[LDA] NiSiP [F-43m, cubic] (remark: without LO-TO splitting): highest zone-center phonon = 267 cm-1
[LDA] Au3Pt [C2/m, monoclinic], +2.4% biaxial strain in the (001) plane, other dimensions held: mean Fermi velocity = 7.329 10⁵ m/s
[HSE06] Ga2CuAuSe4 [I-4, tetragonal]: calculated band gap = 0.88 eV
[B3LYP] Pb2MgSSe2 [P3m1, trigonal] (remark: doubtful: this method may have relaxed the cell to another structure than the given one): volume = 27.5 Å³/atom
[rSCAN] Pd6GeSi2 [P-6, hexagonal]: volume = 14.4 Å³/atom
[HSE06] Cu2Pt [I4/mmm, tetragonal]: volume = 13.0 Å³/atom
[r2SCANh] In4PAsSb2 [Pmm2]: calculated smallest direct gap = 0.483 eV
[GGA-PBEsol] MgCa2Se3 [Cc, monoclinic] (remark: without LO-TO splitting): highest zone-center phonon = 269 cm-1
[GGA-PBEsol] PtHfBa2O6 [Fm-3m, cubic]: mean electronic relative permittivity = 5.888, long-wavelength refractive index (mean over directions) = 2.427, birefringence (extraordinary less ordinary index) = 0.000
[rVV10] AcF2I [P-3m1, trigonal], -0.8% uniaxial strain along [1-100]: volume = 24.3 Å³/atom
[PET-MAD-S 1.6 (machine-learned potential)] BiLaRa2O6 [R-3, rhombohedral]: volume = 17.7 Å³/atom
[GGA-PBEsol] Al5Ga2As2Sb5 [R3m, rhombohedral], +1.2% uniaxial strain along [0001] (remark: without LO-TO splitting): highest zone-center phonon = 350 cm-1
[HSE06] CoRhSi4 [P4/mmm]: density of states within about 0.4 eV of the Fermi level = 0.173 states/eV per atom
[LDA] GaGeIO6 [P312, trigonal] (remark: doubtful): electron effective mass = 0.86 m_e
[r²SCAN] WBi6O12 [R-3, rhombohedral], +4.5% shear strain between [1-100] and [11-20]: static dielectric constant = 51.8
[GGA-PBEsol] Mo5Al [Cmmm, orthorhombic] (remark: without LO-TO splitting): highest zone-center phonon = 322 cm-1
[r²SCAN] HfLi2I6 [R-3, rhombohedral]: hole mass (harmonic mean over directions) = 0.709 m_e
[PET-OMAD-S (machine-learned potential)] Ga3NPAs [Imm2, orthorhombic] (remark: without LO-TO splitting): highest zone-center phonon = 454 cm-1
[r²SCAN] VMoN [P3m1, trigonal]: resistivity times mean free path, ρλ (in the basal plane) = 7.150 10⁻¹⁶ Ω m², resistivity times mean free path, ρλ (along c) = 5.595 10⁻¹⁶ Ω m²
[GGA-PBEsol] ordered ScTe0.5S0.5 [P6_3/mmc, hexagonal]: calculated band gap = 0.00 eV
[GGA-PBEsol] Sn2ZrO6 [P-31m, trigonal]: elastic constant C33 = 224.1 GPa, elastic constant C44 = 126.9 GPa, Poisson's ratio (Hill average) = 0.289, longitudinal speed of sound in a polycrystal = 7.054 km/s, transverse speed of sound in a polycrystal = 3.845 km/s, elastic Debye temperature = 554.6 K
[GGA-PBEsol] ordered Ge0.5Si0.5C [R3m, rhombohedral], at 5 GPa: calculated smallest direct gap = 1.919 eV
[PBEsol+DMFT] VZrGe [P4/nmm, tetragonal]: largest lasting moment of a d shell in the paramagnet = 0.166 μB, largest instantaneous moment of a d shell = 1.858 μB, mass enhancement of the quasiparticles = 1.207
[r²SCAN] LiNbO3-type TiZnO3 [R3c, rhombohedral], +3% biaxial strain in the (0001) plane, other dimensions held: calculated band gap = 3.32 eV [experimental value: unstrained TiZnO3 (R-3): band gap 3.06 eV]
[LDA] Al4In2Ag3Li3Se12 [I-4, tetragonal]: electron effective mass = 0.18 m_e
[mTASK] pyrite FeS2 [Pa-3]: calculated band gap = 1.24 eV
[HSE06+D3(BJ)] ZrSSe [P6_3mc, hexagonal]: calculated band gap = 1.20 eV [experimental value: ZrSSe (P-3m1): band gap 1.46 eV (single crystal, n-type, approximate)]
[GGA-PBEsol] Rb4OBrI [I4mm, tetragonal], on the lattice of K4OBrI: lowest optical phonon at the zone centre (negative if imaginary) = 33.26 cm⁻¹
[rMS-RPBEl] LaScCu2Ga2 [P-3m1], at 3 GPa: volume = 18.8 Å³/atom
[r²SCAN] K6B2Sb3As [P1, triclinic]: electron effective mass = 0.71 m_e
[HISS] SiGe3 [R3m]: volume = 21.7 Å³/atom
[r²SCAN] AlInZnS4 [I-4, tetragonal]: density = 3.555 g/cm³, mean distance to the nearest neighbour = 2.309 Å, lattice constant a = 5.320 Å, lattice constant c = 11.07 Å, mean distance from the In site to its 4 nearest neighbours = 2.472 Å